Task: estimate the RPBE on r2SCAN geometries result for Ag diffusion by exchange with a vacancy in Ru2Al3 (space group I4/mmm, tetragonal) (on the Ru sublattice, in a pair with one Ru vacancy) (remark: not checked against measurements).
Answer: solute-vacancy binding energy (positive if they attract) 0.24 eV

Task: estimate the r²SCAN result for an O atom (bonded to 2 Ga and 1 Zn at 1.84 to 2.00 Å) in a-In–Ga–Zn–O with cation ratio In:Ga:Zn = 3:2:1 (pristine, quenched model 8) (remark: such values missed their lab check; a learned potential made the glass).
Answer: quadrupole coupling C_Q of ¹⁷O 5.73 MHz and field-gradient asymmetry η 0.27

Q: What does PBEsol ΔSCF on r2SCAN+rVV10 geometries give for a surface N atom (bonded to 2 Si, and to Ru of the adsorbate; 0.2 Å below the adsorbate-free surface's top heavy atom) beside intact adsorbed Ru(EtCp)2 on bare (0001)-oriented β-Si3N4 surface (adsorption density 0.67 nm⁻²) (remark: its lab check passed, but had no case like this; the surface is metastable, as it has a lower form; partly dissociated, with a bond stretched by over 18%)?
A: The core-level N 1s binding energy (from the vacuum level of the adsorbate-free surface, calibrated to one measured line) is 402.82 eV and the core-level N 1s binding-energy shift (relative to the substrate's own line) is 0.01 eV.

Task: estimate the HSE06 on r2SCAN geometries result for a Ga atom (bonded to 4 O; 3.81 Å from the defect) at interstitial H (charge +1; as a hydroxyl; nearest metals In at 2.7 Å, In at 2.8 Å, Zn at 2.9 Å, Zn at 2.9 Å and Ga at 3.1 Å) in amorphous In-Ga-Zn oxide (In:Ga:Zn = 1:1:2) (remark: such values missed their lab check; a learned potential made the glass).
Answer: quadrupole coupling C_Q of ⁷¹Ga 9.3 MHz

Task: estimate the r2SCAN+rVV10 result for the band of the C-C stretch of CH bonded to two C and Ru (mixed with the bend of CH bonded to two C and Ru; scissor of CH2 bonded to two C; one mode per cell) at the reacting site after the step Ru(chd)(CO)3 → Ru(chd)(CO)2* + CO (chd = 1,3-cyclohexadiene) on hydroxylated (0001) surface of α-Al2O3 at a bridging OH coverage of 15.3 nm⁻² (cell area 1.4 nm²) (remark: the product may have lower forms).
Answer: mean length of the stretching bonds 1.414 Å, Cartesian force constant between the bond's two atoms (along the bond) 30.7 eV/Å² and share of the named motion in the band 41 %

Q: What does harmonic transition-state theory on rev-vdW-DF2 give for the reaction Ru(Me-amd)2(CO)2* → Ru(CH3NC(CH3)NCH2)(Me-amd)(CO)2* + H* on Ru(10-15) precovered with 1.8 Me-amd per nm² (1.69 nm² cell, Me-amd: N,N'-dimethylacetamidinate) (remark: this method missed its lab check on clean surfaces' barriers; may be too fast, as any rise to the separated fragments isn't counted)?
A: The log10 of the forward rate constant in s⁻¹ (200 °C) is 7.5, the log10 of the forward rate constant in s⁻¹ (300 °C) is 8.5, the log10 of the forward rate constant in s⁻¹ (400 °C) is 9.2 and the log10 of the reaction probability per collision from the gas (300 °C, if the layer doesn't block it) is 0.0.

Q: What does harmonic transition-state theory on optB88-vdW//rev-vdW-DF2 give for the reaction Ti(N(CH3)2)2Cl2* → Ti(N(CH3)2)Cl2* + N(CH3)2* on Al-terminated γ-TiAl(110) precovered with 3.7 N(CH3)2 per nm² (surface cell area 1.37 nm²) (remark: the same calculation in rev-vdW-DF2 missed its lab check on clean surfaces' barriers; the layer rearranges into a higher form than its reference, and a lower one may exist; may be too fast, as any rise to the separated fragments isn't counted)?
A: The log10 of the forward rate constant in s⁻¹ (200 °C) is -20.6, the log10 of the forward rate constant in s⁻¹ (300 °C) is -15.7, the log10 of the forward rate constant in s⁻¹ (400 °C) is -12.3 and the log10 of the reaction probability per collision from the gas (300 °C, if the layer doesn't block it) is -26.6.

Q: What does HSE06 on r2SCAN geometries give for an O atom (bonded to 1 In and 3 Zn; 2.85 Å from the defect) at an O vacancy (charge 0; the missing O was bonded to 4 Zn; nearest metals Zn at 1.7 Å, Zn at 1.8 Å, Zn at 1.9 Å, Zn at 2.1 Å and Zn at 3.2 Å) in amorphous indium zinc oxide with an atomic In:Zn ratio of 1:5 (remark: such values missed their lab check; a learned potential made the glass; it may ionize in a larger cell)?
A: The quadrupole coupling C_Q of ¹⁷O is -2.08 MHz.